Simulation summary

When Mo2SSe3 in P-6m2 (+1.5% biaxial strain in the (0001) plane, other dimensions held) is calculated with GFN1-xTB (tight binding) (remark: doubtful: it relaxed to a cell whose proportions differ from the given one's by over 8%), the calculated direct band gap is 0.272 eV. When a sheet of Bi2SSeTe is calculated with HSE03, the calculated direct band gap is 1.769 eV.